Crystal; Symmetry; Case; Theory; Remark; Result
additional lanthanum atom in the amorphous Si₃N₄ matrix; -; in charge state +3, E_F = (E_VBM + E_CBM)/2, averaged over the most favourable site per cell; PBEsol on r²SCAN geometries; "not checked against measurements; a learned potential made the glass; the guest binds to a flaw of the glass in some cells"; "solution energy referenced to bulk La -0.75 eV; insertion energy relative to an isolated La atom -5.50 eV"
OSG (SiCOH) with one methyl group per Si atom (modeled as Si₂₂C₂₂O₃₃H₆₆); -; one CO2 molecule, min.-energy site, 1 cell, d(center–nearest atom) = 2.34 Å in pristine glass, min. contact d(O···H) = 2.45 Å; rev-vdW-DF2 on r²SCAN+rVV10 geometries; "not checked against measurements; the glass is a bond-switching model"; solution energy E_sol (gas-phase reference, negative = bound) -0.31 eV
an extra Al atom in amorphous TiSi; -; relaxed from the largest voids, mean over sites; r2SCAN; "not checked against measurements; a learned potential made the glass"; solution energy referenced to bulk Al 0.57 eV
MoC; P-6m2; interstitial Cu; r2SCAN; not checked against measurements; solution energy of Cu relative to bulk Cu 5.83 eV
NbC; Fm3̄m, #225; Ru in an interstitial position (Ruᵢ); r2SCAN; not checked against measurements; solution energy of Ru relative to bulk Ru 7.62 eV
organosilicate glass (SiCOH) with two methyl groups to three Si (modelled as Si27C18O45H54); -; one N2 molecule, at one cell's lowest site, centred 3.12 Å from the nearest atom of the undisturbed glass, closest contact N to H 2.66 Å; PBE0-D3(BJ) on r²SCAN+rVV10 geometries; "not checked against measurements; the glass is a bond-switching model"; solution energy E_sol (gas-phase reference, negative = bound) -0.27 eV
fluorinated silicate glass (SiOF) containing 7 at.% F (Si₃₆F₈O₆₈ cell); -; one N2 molecule, min.-energy site, 1 cell, d(center–nearest atom) = 3.11 Å in pristine glass, min. contact d(N···F) = 3.07 Å; PBE0-D3(BJ) on r²SCAN+rVV10 geometries; "not checked against measurements; the glass is a bond-switching model"; solution energy E_sol (gas-phase reference, negative = bound) -0.28 eV
HfN; Fm-3m; F trapped at a vacancy of N, F next to 6 Hf, including the vacancy's formation, F taken from F2 gas, removed N referred to the pure element; r2SCAN; not checked against measurements; "dissolution energy neglecting zero-point vibrations 1.26 eV; ZPE-corrected solution energy 1.26 eV"
TaC; Fm3̄m, #225; substitutional Pt impurity at the C site (PtC); RPBE on r²SCAN geometries; not checked against measurements; solution energy of Pt relative to bulk Pt and diamond 4.03 eV
extra Ba atom in OSG (SiCOH) with a methyl group on every Si; -; in charge state +2, E_F = (E_VBM + E_CBM)/2, averaged over the most favourable site per cell; DD-PBE0 on r²SCAN geometries; "not checked against measurements; the glass is a bond-switching model"; insertion energy relative to an isolated Ba atom -3.67 eV
Si₃₀C₁₀O₅₅H₃₀ supercell representing OSG (SiCOH) with 1 terminal methyl per 3 Si; -; one Kr atom, min.-energy site, 1 cell, d(center–nearest atom) = 3.22 Å in pristine glass, min. contact d(Kr···H) = 3.28 Å; r²SCAN on r²SCAN+rVV10 geometries; "not checked against measurements; the glass is a bond-switching model"; solution energy E_sol (gas-phase reference, negative = bound) -0.10 eV
TaN; P6̄m2, #187; F at a vacancy trap on the Ta sublattice, 2 Ta and 4 N around the F atom, energy to form the vacancy counted, F₂ gas as the F source, removed Ta placed in a pure Ta reservoir; r²SCAN+rVV10 on rescaled r²SCAN geometries; not checked against measurements; "dissolution energy neglecting zero-point vibrations 1.18 eV; solution energy E_sol with r²SCAN ZPE 1.24 eV"
TiSi₂; Cmcm, #63; O at a vacancy trap on the Ti sublattice, relative to the defect-free crystal, O adjacent to 3 Si, H₂O as O source and H₂ as by-product, pure Ti as reservoir for the removed Ti; r2SCAN; not checked against measurements; "dissolution energy neglecting zero-point vibrations 3.70 eV; ZPE-corrected solution energy 3.49 eV"
additional cobalt atom in the amorphous Si₃N₄ matrix; -; in charge state +2, E_F = (E_VBM + E_CBM)/2, averaged over the most favourable site per cell; HSE06 on r²SCAN geometries; "not checked against measurements; a learned potential made the glass; the guest binds to a flaw of the glass in some cells"; insertion energy relative to an isolated Co atom -2.07 eV
TaSi2; P6222; Ni on Ta's site, rich limits set by the pure elements or spontaneous vacancies, ignoring other compounds; RPBE on r²SCAN geometries; not checked against measurements; "defect formation energy of dissolved Ni, Ta-rich chemical potentials, bulk Ni reference 2.08 eV; defect formation energy of dissolved Ni, Si-rich chemical potentials, bulk Ni reference 0.74 eV"
Mo; Im3̄m, #229; Cl–vacancy complex, Cl coordination: 9 Mo, incl. E_f(vacancy), Cl source: HCl, H₂ released; RPBE on rescaled r²SCAN geometries; not checked against measurements; "dissolution energy neglecting zero-point vibrations 4.23 eV; solution energy E_sol with r²SCAN ZPE 4.22 eV"